crystal  space group  case  theory  lattice thermal conductivity in its best direction at 300 K by the Boltzmann equation in r2SCAN [W/(m K)]  mean lattice thermal conductivity with one isotope of each element at 300 K by the Boltzmann equation in r2SCAN [W/(m K)]  share of the heat-carrying phonons' scattering that is by four-phonon collisions at 300 K by the Boltzmann equation in r2SCAN [%]  free path beyond which half of the heat is carried at 300 K by the Boltzmann equation in r2SCAN [nm]  lattice thermal conductivity along a at 300 K by the Boltzmann equation in r2SCAN [W/(m K)]  lattice thermal conductivity along b at 300 K by the Boltzmann equation in r2SCAN [W/(m K)]
Al4SnSb2Te  I-4  temperature: 300  r²SCAN+rVV10  27.07  27.41  13.9  257.7  27.07  27.07